Ge2Si (space group P3m1), neutral Ge monovacancy (site 7 of 8), 48-atom cell; DFT (PBEsol); average outward breathing displacement of the defect's nearest neighbours -0.352 Å; largest displacement magnitude among host-lattice atoms 0.409 Å
IrPt(100) (space group C2/m), 13.5 Å film; rev-vdW-DF2; DOS near EF (about ±0.2 eV) 1.399 states/eV per atom
rock salt lanthanum monoarsenide(110) (space group Fm-3m), 6.6 Å film; DFT (PBE); E_vac − EF 3.34 eV
Mg3S2Se (space group C2/m), Br on the S site, under +2% of biaxial strain in the (11-20) plane ({110} on the underlying cubic axes), 1 in 8; PBE+D3(BJ) (remark: doubtful: it includes the strain energy of another functional's geometry); substitution energy E_sub 1.85 eV
O2Sm2Te(101) (space group I4/mmm), 3.8 Å film; DFT (PBEsol); average nearest-neighbor distance ⟨dNN⟩ 2.354 Å; separation of the film's two opposite outermost atomic planes 2.039 Å; closest atom–atom distance 2.167 Å
AlGa4N5(100) (space group I-4), 14.1 Å film; DFT (PBEsol); surface energy per unit area 3.50 J m-2
wurtzite AlP (space group P63mc), (10-10) surface, 13.5 Å film; AM05; calculated band gap 1.70 eV [lab value: bulk AlP (F-43m): band gap = 2.45 eV (300 K, indirect)]
MoTe4W (space group C2/m), 2D sheet, 2 layers; HSE06@PBE; valence band maximum below the vacuum level 4.82 eV
beta′-AgMg(110), 9.3 Å film; DFT (PBE); DOS near EF (about ±0.2 eV) 0.314 states/eV per atom
face-centered cubic gold(311), 13.8 Å film; DFT (PBE); E_vac − EF 5.03 eV [lab value: Au (Fm-3m): work function = 5.1 eV (approximate value)]
MgZnSn2O6 (space group R3), neutral Sn vacancy (site 1 of 2), 40-atom cell; hybrid DFT (HSE06); calculated width of the largest electronic gap close to EF 1.780 eV; calculated energy separation between the highest filled and lowest empty states 0.000 eV; net spin magnetisation per cell 4 Bohr magnetons; maximum spin magnetic moment on a single atom 0.644 Bohr magnetons
FeRuS4 (space group P2/m), neutral Ru monovacancy, under +1.5% of biaxial strain in the (010) plane (on the ordered crystal's own axes), 24-atom cell; DFT (PBEsol); average outward breathing displacement of the defect's nearest neighbours 0.029 Å; largest displacement magnitude among host-lattice atoms 0.116 Å